CdMnS2 (P3m1), temperature: 300, mass of: Cd, mass: 200.6 by Boltzmann equation in r2SCAN, with Cd's mass set to 200.6 (remark: without scattering by spins) -> mean lattice thermal conductivity at 300 K by the Boltzmann equation in r2SCAN, with one element's mass changed 6.14 W/(m K), lattice thermal conductivity in its best direction at 300 K by the Boltzmann equation in r2SCAN, with one element's mass changed 7.46 W/(m K), lattice thermal conductivity in its worst direction at 300 K by the Boltzmann equation in r2SCAN, with one element's mass changed 3.50 W/(m K), ratio of the best direction's lattice thermal conductivity to the worst's at 300 K by the Boltzmann equation in r2SCAN, with one element's mass changed 2.13, mean lattice thermal conductivity with one isotope of each element at 300 K by the Boltzmann equation in r2SCAN, with one element's mass changed 6.28 W/(m K), lattice thermal conductivity along a at 300 K by the Boltzmann equation in r2SCAN, with one element's mass changed 7.46 W/(m K)
WO$_2$ (P6$_3$/mmc, no. 194), temperature: 300, mass of: O, mass: 4.0 by Boltzmann equation in r2SCAN+rVV10, with O's mass set to 4 -> mean lattice thermal conductivity at 300 K by the Boltzmann equation in r2SCAN, with one element's mass changed 326.42 W/(m K), lattice thermal conductivity in its best direction at 300 K by the Boltzmann equation in r2SCAN, with one element's mass changed 487.91 W/(m K), lattice thermal conductivity in its worst direction at 300 K by the Boltzmann equation in r2SCAN, with one element's mass changed 3.43 W/(m K), ratio of the best direction's lattice thermal conductivity to the worst's at 300 K by the Boltzmann equation in r2SCAN, with one element's mass changed 142.24, mean lattice thermal conductivity with one isotope of each element at 300 K by the Boltzmann equation in r2SCAN, with one element's mass changed 424.90 W/(m K), mean width of the phonons, as a share of their frequency, at 300 K by the Boltzmann equation in r2SCAN, with one element's mass changed 0.22 %
Al$_2$WO$_6$ (P$\bar{3}$1m, no. 162), temperature: 300, grain: 20, mass of: W, mass: 27.0 by Boltzmann equation in r2SCAN, with W's mass set to 27 -> mean lattice thermal conductivity at 300 K by the Boltzmann equation in r2SCAN, with one element's mass changed 31.26 W/(m K), lattice thermal conductivity in its best direction at 300 K by the Boltzmann equation in r2SCAN, with one element's mass changed 34.53 W/(m K), lattice thermal conductivity in its worst direction at 300 K by the Boltzmann equation in r2SCAN, with one element's mass changed 29.63 W/(m K), ratio of the best direction's lattice thermal conductivity to the worst's at 300 K by the Boltzmann equation in r2SCAN, with one element's mass changed 1.17, mean lattice thermal conductivity with one isotope of each element at 300 K by the Boltzmann equation in r2SCAN, with one element's mass changed 31.37 W/(m K), mean width of the phonons, as a share of their frequency, at 300 K by the Boltzmann equation in r2SCAN, with one element's mass changed 0.66 %
HgZn3Se4 (P-43m), temperature: 300, grain: 50, mass of: Hg, mass: 65.4 by Boltzmann equation in r2SCAN+rVV10, with Hg's mass set to 65.4 -> mean lattice thermal conductivity at 300 K by the Boltzmann equation in r2SCAN, with one element's mass changed 4.59 W/(m K), lattice thermal conductivity in its best direction at 300 K by the Boltzmann equation in r2SCAN, with one element's mass changed 4.59 W/(m K), lattice thermal conductivity in its worst direction at 300 K by the Boltzmann equation in r2SCAN, with one element's mass changed 4.59 W/(m K), ratio of the best direction's lattice thermal conductivity to the worst's at 300 K by the Boltzmann equation in r2SCAN, with one element's mass changed 1.00, mean lattice thermal conductivity with one isotope of each element at 300 K by the Boltzmann equation in r2SCAN, with one element's mass changed 4.67 W/(m K), mean width of the phonons, as a share of their frequency, at 300 K by the Boltzmann equation in r2SCAN, with one element's mass changed 2.10 %
ScSbO4 (Cmmm), temperature: 300, mass of: Sb, mass: 180.9 by Boltzmann equation in r2SCAN, with Sb's mass set to 180.9 -> mean lattice thermal conductivity at 300 K by the Boltzmann equation in r2SCAN, with one element's mass changed 33.20 W/(m K), lattice thermal conductivity in its best direction at 300 K by the Boltzmann equation in r2SCAN, with one element's mass changed 52.20 W/(m K), lattice thermal conductivity in its worst direction at 300 K by the Boltzmann equation in r2SCAN, with one element's mass changed 18.78 W/(m K), ratio of the best direction's lattice thermal conductivity to the worst's at 300 K by the Boltzmann equation in r2SCAN, with one element's mass changed 2.78, mean lattice thermal conductivity with one isotope of each element at 300 K by the Boltzmann equation in r2SCAN, with one element's mass changed 33.45 W/(m K), mean width of the phonons, as a share of their frequency, at 300 K by the Boltzmann equation in r2SCAN, with one element's mass changed 0.98 %
chalcopyrite BeGeN$_2$, temperature: 300, mass of: Be, mass: 72.6 by Boltzmann equation in r2SCAN+rVV10, with Be's mass set to 72.6 -> mean lattice thermal conductivity at 300 K by the Boltzmann equation in r2SCAN, with one element's mass changed 67.21 W/(m K), lattice thermal conductivity in its best direction at 300 K by the Boltzmann equation in r2SCAN, with one element's mass changed 72.59 W/(m K), lattice thermal conductivity in its worst direction at 300 K by the Boltzmann equation in r2SCAN, with one element's mass changed 64.52 W/(m K), ratio of the best direction's lattice thermal conductivity to the worst's at 300 K by the Boltzmann equation in r2SCAN, with one element's mass changed 1.13, mean lattice thermal conductivity with one isotope of each element at 300 K by the Boltzmann equation in r2SCAN, with one element's mass changed 70.90 W/(m K), mean width of the phonons, as a share of their frequency, at 300 K by the Boltzmann equation in r2SCAN, with one element's mass changed 0.50 %
CaMg$_2$Bi$_2$ (P$\bar{3}$m1, no. 164), temperature: 300, grain: 50, mass of: Mg, mass: 9.0 by Boltzmann equation in r2SCAN, with Mg's mass set to 9 -> mean lattice thermal conductivity at 300 K by the Boltzmann equation in r2SCAN, with one element's mass changed 5.32 W/(m K), lattice thermal conductivity in its best direction at 300 K by the Boltzmann equation in r2SCAN, with one element's mass changed 5.45 W/(m K), lattice thermal conductivity in its worst direction at 300 K by the Boltzmann equation in r2SCAN, with one element's mass changed 5.25 W/(m K), ratio of the best direction's lattice thermal conductivity to the worst's at 300 K by the Boltzmann equation in r2SCAN, with one element's mass changed 1.04, mean lattice thermal conductivity with one isotope of each element at 300 K by the Boltzmann equation in r2SCAN, with one element's mass changed 5.34 W/(m K), mean width of the phonons, as a share of their frequency, at 300 K by the Boltzmann equation in r2SCAN, with one element's mass changed 1.66 %
PtAl$_2$Te$_4$ (I4/m, no. 87), temperature: 300, mass of: Al, mass: 69.7 by Boltzmann equation in r2SCAN+rVV10, with Al's mass set to 69.7 (remark: relaxed again to a volume 9% larger than its try's) -> mean lattice thermal conductivity at 300 K by the Boltzmann equation in r2SCAN, with one element's mass changed 6.42 W/(m K), lattice thermal conductivity in its best direction at 300 K by the Boltzmann equation in r2SCAN, with one element's mass changed 6.53 W/(m K), lattice thermal conductivity in its worst direction at 300 K by the Boltzmann equation in r2SCAN, with one element's mass changed 6.20 W/(m K), ratio of the best direction's lattice thermal conductivity to the worst's at 300 K by the Boltzmann equation in r2SCAN, with one element's mass changed 1.05, mean lattice thermal conductivity with one isotope of each element at 300 K by the Boltzmann equation in r2SCAN, with one element's mass changed 6.50 W/(m K), mean width of the phonons, as a share of their frequency, at 300 K by the Boltzmann equation in r2SCAN, with one element's mass changed 0.80 %
KPb$_4$LaSe$_6$ (I4$_1$/amd, no. 141), temperature: 300, mass of: K, mass: 204.4 by Boltzmann equation in r2SCAN+rVV10, with K's mass set to 204.4 -> mean lattice thermal conductivity at 300 K by the Boltzmann equation in r2SCAN, with one element's mass changed 1.22 W/(m K), lattice thermal conductivity in its best direction at 300 K by the Boltzmann equation in r2SCAN, with one element's mass changed 1.37 W/(m K), lattice thermal conductivity in its worst direction at 300 K by the Boltzmann equation in r2SCAN, with one element's mass changed 0.93 W/(m K), ratio of the best direction's lattice thermal conductivity to the worst's at 300 K by the Boltzmann equation in r2SCAN, with one element's mass changed 1.48, mean lattice thermal conductivity with one isotope of each element at 300 K by the Boltzmann equation in r2SCAN, with one element's mass changed 1.23 W/(m K), mean width of the phonons, as a share of their frequency, at 300 K by the Boltzmann equation in r2SCAN, with one element's mass changed 7.22 %
HfW$_3$O$_8$ (P3m1, no. 156), temperature: 300, mass of: Hf, mass: 28.0 by Boltzmann equation in r2SCAN, with Hf's mass set to 28 -> mean lattice thermal conductivity at 300 K by the Boltzmann equation in r2SCAN, with one element's mass changed 19.88 W/(m K), lattice thermal conductivity in its best direction at 300 K by the Boltzmann equation in r2SCAN, with one element's mass changed 22.73 W/(m K), lattice thermal conductivity in its worst direction at 300 K by the Boltzmann equation in r2SCAN, with one element's mass changed 14.19 W/(m K), ratio of the best direction's lattice thermal conductivity to the worst's at 300 K by the Boltzmann equation in r2SCAN, with one element's mass changed 1.60, mean lattice thermal conductivity with one isotope of each element at 300 K by the Boltzmann equation in r2SCAN, with one element's mass changed 20.07 W/(m K), mean width of the phonons, as a share of their frequency, at 300 K by the Boltzmann equation in r2SCAN, with one element's mass changed 0.82 %
B4As3P (P-43m), temperature: 300, mass of: B, mass: 24.0 by Boltzmann equation in r2SCAN, with B's mass set to 24 -> mean lattice thermal conductivity at 300 K by the Boltzmann equation in r2SCAN, with one element's mass changed 169.81 W/(m K), lattice thermal conductivity in its best direction at 300 K by the Boltzmann equation in r2SCAN, with one element's mass changed 169.81 W/(m K), lattice thermal conductivity in its worst direction at 300 K by the Boltzmann equation in r2SCAN, with one element's mass changed 169.81 W/(m K), ratio of the best direction's lattice thermal conductivity to the worst's at 300 K by the Boltzmann equation in r2SCAN, with one element's mass changed 1.00, mean lattice thermal conductivity with one isotope of each element at 300 K by the Boltzmann equation in r2SCAN, with one element's mass changed 183.34 W/(m K), mean width of the phonons, as a share of their frequency, at 300 K by the Boltzmann equation in r2SCAN, with one element's mass changed 0.14 %
CuBe$_2$BS$_4$ (I$\bar{4}$2m, no. 121), temperature: 300, mass of: Be, mass: 37.2 by Boltzmann equation in r2SCAN, with Be's mass set to 37.2 -> mean lattice thermal conductivity at 300 K by the Boltzmann equation in r2SCAN, with one element's mass changed 18.65 W/(m K), lattice thermal conductivity in its best direction at 300 K by the Boltzmann equation in r2SCAN, with one element's mass changed 20.51 W/(m K), lattice thermal conductivity in its worst direction at 300 K by the Boltzmann equation in r2SCAN, with one element's mass changed 17.73 W/(m K), ratio of the best direction's lattice thermal conductivity to the worst's at 300 K by the Boltzmann equation in r2SCAN, with one element's mass changed 1.16, mean lattice thermal conductivity with one isotope of each element at 300 K by the Boltzmann equation in r2SCAN, with one element's mass changed 18.89 W/(m K), mean width of the phonons, as a share of their frequency, at 300 K by the Boltzmann equation in r2SCAN, with one element's mass changed 1.03 %